band alignment in G0W0 (on r²SCAN's bands) gives the (101) surface of Ag(C5H5N)(SCN) (P212121) (atoms: as cut) a G0W0 ionization potential of 6.35 eV and an electron affinity from one-shot GW of 1.64 eV.

G₀W₀@r²SCAN, with the vacuum from r²SCAN gives the double perovskite Ba2ScTaO6 (100) surface (#225) (atoms: as cut) (remark: from the mean of two faces 2.3 eV apart) a G0W0 ionization potential of 5.69 eV and an electron affinity from one-shot GW of 0.48 eV.

G₀W₀@r²SCAN, with the vacuum from r²SCAN gives the monoclinic Ra3V4O13 (20-1) surface (#15) a G0W0 ionization potential of 8.85 eV and an electron affinity from one-shot GW of 3.34 eV.

band alignment in G0W0 (on r²SCAN's bands) predicts that the hexagonal NaBeAs (0001) surface (#194) has a G0W0 ionization potential of 2.80 eV and an electron affinity from one-shot GW of 0.35 eV.

band alignment in G0W0 (on r²SCAN's bands) predicts that the monoclinic La2Zr3O9 (001) surface (#12) (remark: a learned potential puts a cut that couldn't be used 0.25 J/m² lower; the crystal distorts in a learned potential) has a G0W0 ionization potential of 7.74 eV, an electron affinity from one-shot GW of 2.43 eV, a hole barrier height Φh from rutile-phase TiO2 (G0W0) of -0.44 eV, a minimum band offset relative to rutile TiO2 (G0W0) of -0.44 eV and an electron barrier height Φe from rutile-phase TiO2 for the most stable surface in G0W0 of 2.36 eV.

band alignment in G0W0 (on r²SCAN's bands) gives the (010) surface of BiGaO3 (Pcca) (remark: about 1.7 eV more on a face of like energy) a G0W0 ionization potential of 5.87 eV, an electron affinity from one-shot GW of 2.38 eV and a hole barrier height Φh from GaAs (G0W0, most stable facet) of 0.13 eV.

G₀W₀@r²SCAN, with the vacuum from r²SCAN predicts that the (100) surface of Mg2GeO4 (Fd-3m) (atoms: as cut) has a G0W0 ionization potential of 9.25 eV and an electron affinity from one-shot GW of 2.69 eV.

band alignment in G0W0 (on r²SCAN's bands) gives the tetragonal MgHgSn2P4 (100) surface (#82) a G0W0 ionization potential of 6.22 eV and a one-shot GW electron affinity at the most stable facet of 4.84 eV.

band alignment in G0W0 (on r²SCAN's bands) predicts that the (10-10) surface of LiNbO3-type ZnSnO3 (R3c) has a G0W0 ionization potential of 8.35 eV and an electron affinity from one-shot GW of 4.70 eV.

band alignment in G0W0 (on r²SCAN's bands) gives the orthorhombic ZrSnO4 (100) surface (#65) a G0W0 ionization potential of 8.92 eV and a one-shot GW electron affinity at the most stable facet of 4.51 eV.

band alignment in G0W0 (on r²SCAN's bands) predicts that the tetragonal Pb2IBrF2 (110) surface (#129) has a G0W0 ionization potential of 7.20 eV and an electron affinity from one-shot GW of 3.59 eV.

band alignment in G0W0 (on r²SCAN's bands) gives the (100) surface of Cd2SiO4 (Pnma) (atoms: as cut) a G0W0 ionization potential of 7.56 eV and an electron affinity from one-shot GW of 3.25 eV.

band alignment in G0W0 (on r²SCAN's bands) gives the monoclinic Hg2Sb3Cl (110) surface (#15) (atoms: as cut) a G0W0 ionization potential of 5.50 eV and an electron affinity from one-shot GW of 4.39 eV.

band alignment in G0W0 (on r²SCAN's bands) gives the cubic Sn6GeO8 (110) surface (#216) a G0W0 ionization potential of 6.11 eV, an electron affinity from one-shot GW of 3.27 eV, a hole barrier height Φh from rutile-phase TiO2 (G0W0) of -2.07 eV, a minimum band offset relative to rutile TiO2 (G0W0) of -2.07 eV and an electron barrier height Φe from rutile-phase TiO2 for the most stable surface in G0W0 of 1.51 eV.

G₀W₀@r²SCAN, with the vacuum from r²SCAN predicts that the orthorhombic InAlN2 (100) surface (#33) has a G0W0 ionization potential of 6.82 eV and an electron affinity from one-shot GW of 3.75 eV.

band alignment in G0W0 (on r²SCAN's bands) gives the anti-K2NiF4-type Ca4Bi2O (001) surface a G0W0 ionization potential of 4.59 eV, an electron affinity from one-shot GW of 2.61 eV, a hole barrier height Φh from GaAs (G0W0, most stable facet) of -1.14 eV, a minimum carrier injection barrier from GaAs in G0W0 of -1.14 eV and a G0W0 conduction band offset relative to GaAs for the most stable surface of 1.55 eV.

band alignment in G0W0 (on r²SCAN's bands) predicts that the (101) surface of Zn2GeSe4 (I-42m) has a G0W0 ionization potential of 7.00 eV and an electron affinity from one-shot GW of 4.12 eV.

band alignment in G0W0 (on r²SCAN's bands) predicts that the rhombohedral BiCdO3 (11-20) surface (#146) has a G0W0 ionization potential of 6.82 eV and a one-shot GW electron affinity at the most stable facet of 4.91 eV.

band alignment in G0W0 (on r²SCAN's bands) gives the (010) surface of Zn2AlO2N (Cmc21) a G0W0 ionization potential of 7.65 eV and an electron affinity from one-shot GW of 3.73 eV.

G₀W₀@r²SCAN, with the vacuum from r²SCAN predicts that the tetragonal Li2CaGeO4 (001) surface (#121) has a G0W0 ionization potential of 7.01 eV and an electron affinity from one-shot GW of -0.32 eV.

band alignment in G0W0 (on r²SCAN's bands) predicts that the alpha-GaGeTe (0001) surface has a G0W0 ionization potential of 5.23 eV and an electron affinity from one-shot GW of 4.12 eV.

band alignment in G0W0 (on r²SCAN's bands) gives the tetragonal BiScO4 (100) surface (#109) a G0W0 ionization potential of 8.74 eV and a one-shot GW electron affinity at the most stable facet of 7.20 eV.

band alignment in G0W0 (on r²SCAN's bands) predicts that the hexagonal Pr3NbO4Cl6 (10-10) surface (#176) (remark: 4f levels left out) has a G0W0 ionization potential of 10.21 eV and a one-shot GW electron affinity at the most stable facet of 4.61 eV.

band alignment in G0W0 (on r²SCAN's bands) predicts that the monoclinic PbHg2I6 (001) surface (#12) has a G0W0 ionization potential of 7.37 eV and a one-shot GW electron affinity at the most stable facet of 4.67 eV.

band alignment in G0W0 (on r²SCAN's bands) predicts that the orthorhombic CsYCdSe3 (010) surface (#63) has a G0W0 ionization potential of 4.29 eV and an electron affinity from one-shot GW of 0.55 eV.